Calculated properties

Formula	Symmetry	Method	Result
Ag₄Ga₂Al₃	P3m1	r²SCAN	imaginary dielectric function ε_2 (interband only) at 3 eV 9.6; imaginary dielectric function ε_2 (interband only) at 5 eV 2.5
Sr₄Ca₄CuCo₇O₂₄	Cm	r²SCAN+U	per-atom electron population of the occupied Cu(3d) states 9.0; band center ε_3d − E_F of occupied Cu states -3.14 eV; per-atom electron population of the occupied Co(3d) states 6.8; band center ε_3d − E_F of occupied Co states -4.97 eV; per-atom electron population of the occupied O(2p) states 5.1; band center ε_2p − E_F of occupied O states -2.49 eV
Y₂MgIrO₆	P2₁/c	r²SCAN	formation energy from the elements -2.80 eV/atom
Rb₂UTaO₆	Fm3̄m	r²SCAN+U	size of the spin moment per uranium atom with spin-orbit interaction included 0.85 μ_B
La₅MgGa₄	P4/mmm	r²SCAN	V_zz(Mg) 0.63 ×10²¹ V/m²; EFG asymmetry parameter η at the Mg site 0.00; Mg quadrupolar coupling constant C_Q (absolute value) 3.02 MHz; position of the highest-frequency peak in the magnesium NQR spectrum 0.907 MHz
AgHBr	Fmmm	r²SCAN+rVV10 shifted to the HSE06 gap	long-wavelength index of refraction 1.93; high-frequency dielectric constant 3.73; 589 nm refractive index 2.00; long-wavelength refractive-index anisotropy 0.057; optical anisotropy Δn (589 nm) 0.072; Abbe no. 18
Hf₃Zr₃GeSb₂	P6̄2m	r²SCAN	lightness in the CIE L*a*b* color space 80; CIE 1976 a* coordinate -2; b* 20; CIELAB chroma C* 20
CaMnPdAs2	I-4m2	r²SCAN	bare Drude plasma energy 3.61 eV; lowest principal unscreened plasma frequency 3.45 eV; position of the lowest plasmon resonance 14.94 eV; solar energy absorption of an opaque layer 53 %; luminous transmittance of a 10 nm thick film 40 %; hyperbolic spectral bandwidth Δ(ħω) 0.00 eV